Calculated properties

- K2Pt8Zn in R-3m: DFT-r2SCAN shear modulus 62 GPa, Young's modulus 163 GPa